Calculated properties

r2SCAN meta-GGA run on Sr7ZnIr16O48 [P31m] finished: shear modulus = 36 GPa, Young's modulus = 96 GPa
r2SCAN meta-GGA run on Ta6Nb2PS [P4mm] finished: shear modulus = 70 GPa, Young's modulus = 179 GPa